formula, space group, method, result
Pd2NiCo, Pmm2, PBE, calculated density 10.33 g/cm^3; average nearest-neighbour interatomic distance 2.545 Å; unit-cell parameter a 2.697 Å; b-axis lattice constant 3.578 Å; unit cell dimension c 11.01 Å; avg. distance from Pd to its 12 NNs 2.712 Å
InSc3Fe2S8, R-3m, PBE, calculated density 3.501 g/cm^3; average nearest-neighbour interatomic distance 2.413 Å; unit-cell parameter a 7.442 Å; unit cell dimension c 18.33 Å; avg. distance from In to its 6 NNs 2.649 Å; avg. distance from Sc to its 6 NNs 2.591 Å
ordered MgSe0.5S0.5, Cm, PBEsol, calculated density 2.732 g/cm^3; average nearest-neighbour interatomic distance 2.477 Å; unit-cell parameter a 7.143 Å; b-axis lattice constant 12.36 Å; unit cell dimension c 6.593 Å; lattice parameter β (conventional cell) 90.00 deg
ordered HfSnS1.5Te2Se0.5, Pm, r2SCAN+D3(BJ), calculated density 6.259 g/cm^3; average nearest-neighbour interatomic distance 2.660 Å; unit-cell parameter a 6.846 Å; b-axis lattice constant 3.791 Å; unit cell dimension c 13.09 Å; lattice parameter β (conventional cell) 90.80 deg
ordered In0.5Al0.5Sb, Pmn21, PBEsol, calculated density 5.032 g/cm^3; average nearest-neighbour interatomic distance 2.701 Å; unit-cell parameter a 4.474 Å; b-axis lattice constant 7.733 Å; unit cell dimension c 7.351 Å; avg. distance from Al to its 4 NNs 2.687 Å
TaCrC2, P-6, PBE, calculated density 10.02 g/cm^3; average nearest-neighbour interatomic distance 2.024 Å; unit-cell parameter a 5.092 Å; unit cell dimension c 5.688 Å; avg. distance from Cr to its 3 NNs 2.000 Å
Cs2AgBiI5Br, I4mm, PBEsol, calculated density 5.221 g/cm^3; average nearest-neighbour interatomic distance 3.131 Å; unit-cell parameter a 8.432 Å; unit cell dimension c 11.60 Å; avg. distance from Br to its 2 NNs 2.816 Å; avg. distance from I to its 2 NNs 2.983 Å
BaSrPrSbO6, F-43m, PBEsol, calculated density 6.298 g/cm^3; average nearest-neighbour interatomic distance 2.230 Å; unit-cell parameter a 8.506 Å; avg. distance from Ba to its 12 NNs 3.010 Å; avg. distance from Sr to its 12 NNs 3.010 Å
Ga3InAl2N6, C2/m, PBE, calculated density 6.456 g/cm^3; average nearest-neighbour interatomic distance 2.067 Å; unit-cell parameter a 5.258 Å; b-axis lattice constant 9.148 Å; unit cell dimension c 5.238 Å; lattice parameter β (conventional cell) 109.4 deg
Ni3Fe, Fm-3m, PBEsol, calculated density 9.015 g/cm^3; average nearest-neighbour interatomic distance 2.403 Å; unit-cell parameter a 5.549 Å; avg. distance from Fe to its 8 NNs 2.403 Å; avg. distance from Ni to its 8 NNs 2.403 Å
ordered BiI0.5Br0.5, C2/m, r2SCAN+D3(BJ), calculated density 6.745 g/cm^3; average nearest-neighbour interatomic distance 2.995 Å; unit-cell parameter a 13.95 Å; b-axis lattice constant 4.310 Å; unit cell dimension c 10.70 Å; lattice parameter β (conventional cell) 107.0 deg
W2TaMoGe2Si6, I4mm, PBEsol, calculated density 9.486 g/cm^3; average nearest-neighbour interatomic distance 2.620 Å; unit-cell parameter a 4.577 Å; unit cell dimension c 16.01 Å; avg. distance from Mo to its 10 NNs 2.665 Å; avg. distance from Ta to its 10 NNs 2.665 Å